First-principles data

tetragonal CuFe4Rh5 (101) (space group P4/mmm, #123), 5.8 Å film; HSE (remark: doubtful: it includes the strain energy of another functional's geometry); surface energy: 2.39 J/m2
Ga2SeTe2 (space group Cc), (010) surface, 7.0 Å film; LDA (remark: doubtful: it includes the strain energy of another functional's geometry); surface energy: 0.54 J/m2
hexagonal CaGeZn (10-10) (space group P-62m, #189), 6.0 Å film; SevenNet-l3i5 (machine-learned potential); surface energy: 0.78 J/m2
InAl3As3Sb (space group P3m1), (11-20) surface, 6.2 Å film; PET-OMat-S (machine-learned potential); surface energy: 0.51 J/m2
tetragonal Cs2GeI4 (100) (space group I4/mmm, #139), 11.6 Å film; LDA (remark: doubtful: it includes the strain energy of another functional's geometry); surface energy: 0.20 J/m2
orthorhombic CuMg2Y2 (110) (space group Ibam, #72), 11.5 Å film; HSE12 (remark: doubtful: it includes the strain energy of another functional's geometry); surface energy: 0.99 J/m2
orthorhombic GeO2 (010) (space group Pna2_1, #33), 10.8 Å film; MACE-MPA-0 (machine-learned potential); surface energy: 1.31 J/m2
β-CNb2 (11-20), 10.8 Å film; PET-MAD-S 1.6 (machine-learned potential); surface energy: 3.18 J/m2
orthorhombic Mo2V (010) (space group Cmcm, #63), 19.5 Å film; r²SCAN; surface energy: 3.09 J/m2
orthorhombic Ir2MoTi3 (010) (space group Cmmm, #65), 13.1 Å film; GGA-PBEsol; surface energy: 2.49 J/m2
monoclinic ordered Ga0.6Al0.4P (100) (space group C2, #5), 8.6 Å film; HSE; surface energy: 1.37 J/m2
dhcp FeH (11-20), 5.2 Å film; HSE (remark: doubtful: it includes the strain energy of another functional's geometry); surface energy: 1.17 J/m2
Y2ZrAs3 (space group I4/mmm), (001) surface, 16.8 Å film; mBEEF (remark: doubtful: it includes the strain energy of another functional's geometry); surface energy: 0.62 J/m2
rhombohedral ordered Mg0.2Cd0.8Te (11-20) (space group R3m, #160), 6.9 Å film; MACE-MPA-0+D3(BJ) (machine-learned potential); surface energy: 0.36 J/m2
IrZn8 (space group I4/mmm), (100) surface, 4.1 Å film; r²SCAN; surface energy: 1.03 J/m2
Nb2MoGa2 (space group P4/mbm), (100) surface, 6.7 Å film; GGA-PBEsol; surface energy: 2.64 J/m2
Hf2AlC MAX phase (space group P63/mmc), (11-20) surface, 8.1 Å film; PET-OMAD-S (machine-learned potential); surface energy: 2.28 J/m2
hexagonal BaCu2Si (10-10) (space group P6_3/mmc, #194), 3.6 Å film; HSE (remark: doubtful: it includes the strain energy of another functional's geometry); surface energy: 0.99 J/m2
rhombohedral Nb4Sn2V (10-11) (space group R-3m, #166), 8.0 Å film; GGA-PBEsol; surface energy: 2.35 J/m2
monoclinic F6In2Zr (010) (space group C2/m, #12), 15.5 Å film; LDA (remark: doubtful: it includes the strain energy of another functional's geometry); surface energy: 0.18 J/m2
tetragonal BNbV (100) (space group I4/mmm, #139), 9.9 Å film; HSE (remark: doubtful: it includes the strain energy of another functional's geometry); surface energy: 3.60 J/m2
cubic IrRh3 (111) (space group Pm-3m, #221), 10.9 Å film; r2SCAN+SOC; surface energy: 2.32 J/m2
tetragonal Nb8Rh (110) (space group I4/mmm, #139), 20.5 Å film; LDA (remark: doubtful: it includes the strain energy of another functional's geometry); surface energy: 2.85 J/m2
trigonal AlLa3Pd6Zn2 (10-10) (space group P-3m1, #164), 14.7 Å film; HSEsol (remark: doubtful: it includes the strain energy of another functional's geometry); surface energy: 1.02 J/m2
hexagonal AsAuEu (11-20) (space group P6_3/mmc, #194), 4.4 Å film; HSE (remark: doubtful: it includes the strain energy of another functional's geometry); surface energy: 0.86 J/m2
trigonal CeO6Ti2 (10-11) (space group P-31m, #162), 13.0 Å film; SCAN+rVV10 (remark: doubtful: it includes the strain energy of another functional's geometry); surface energy: 1.06 J/m2
hexagonal ordered ZnW0.5Mo0.5N2 (11-20) (space group P-6m2, #187), 4.3 Å film; GGA-PBEsol; surface energy: 2.63 J/m2
CaLaSi2 (space group Cmcm), (001) surface, 16.4 Å film; GAM (remark: doubtful: it includes the strain energy of another functional's geometry); surface energy: 0.96 J/m2
trigonal Al3Co2Ni (11-20) (space group P3m1, #156), 5.4 Å film; HSE (remark: doubtful: it includes the strain energy of another functional's geometry); surface energy: 1.52 J/m2
tetragonal GaRh2SiY (100) (space group P4/nmm, #129), 6.1 Å film; AM05 (remark: doubtful: it includes the strain energy of another functional's geometry); surface energy: 1.74 J/m2
monoclinic Ge2PdSr2 (010) (space group C2/m, #12), 6.6 Å film; LDA (remark: doubtful: it includes the strain energy of another functional's geometry); surface energy: 1.09 J/m2
tetragonal NiTa (001) (space group P4/nmm, #129), 11.5 Å film; GGA-PBEsol; surface energy: 3.51 J/m2